Simulation summary

r²SCAN+U predicts that KHgCrF6 (P-31c) has a largest spin moment within a sphere of 2.41 μB.

r²SCAN+rVV10 gives Na4ScPa3Te8 (R-3m) a largest spin moment within a sphere of 1.43 μB.

r²SCAN+U+rVV10 gives Fe$_2$Rb$_2$Cl$_7$ (C2/m, No. 12) a largest spin moment within a sphere of 3.71 μB.

DFT-r2SCAN predicts that Ru$_3$Co$_3$Nb$_2$ (Pmmm, No. 47) has a largest spin moment within a sphere of 1.51 μB.

DFT-r2SCAN gives CrCa$_5$N$_5$ (Pbcm, No. 57) a largest spin moment within a sphere of 0.73 μB, a mean spin splitting in the top 1 eV of filled states of 0.001 eV, a mean spin splitting in the bottom 1 eV of empty states of 0.008 eV and a best other order less best altermagnet of 0.4 meV per magnetic atom.

DFT-r2SCAN predicts that Pt$_2$Pd$_5$Cr (Pbam, No. 55) has a largest spin moment within a sphere of 3.12 μB and a best other order less best altermagnet of -52 meV per magnetic atom.

DFT-r2SCAN gives YTi2In4 (I4/mmm) a largest spin moment within a sphere of 0.97 μB.

DFT-r2SCAN predicts that europium-intercalated graphite (EuC$_6$) has a largest spin moment within a sphere of 6.79 μB.